We ran r2SCAN+rVV10 with HSE06 band edges on a Pbca ZnSb (100)/I4/mmm Sr$_{3}$Ti$_{2}$O$_{7}$ (001) junction and found that its valence offset (film less substrate) is 2.12 eV.
When a-Ta$_{0.5}$Y$_{0.5}$O$_{1.45}$N$_{0.36}$/4H-SiC is calculated with r2SCAN with hybrid band edges (remark: a learned potential made the glass; this method failed a lab check: barrier for electrons), the electron barrier is 0.014 eV.
When the Fm$\bar{3}$m CaF$_{2}$ (110)/Fm$\bar{3}$m Ir (110) interface is calculated with r2SCAN+rVV10 (remark: this method missed its lab check), the static permittivity of the film along the normal is 6.93.
We ran r2SCAN+rVV10 on Pm-3m ScPd3(110) on P6322 CaTa4O11(11-20) (remark: this method failed a lab check: work of separation) and found that its work of separation is 1.75 J/m².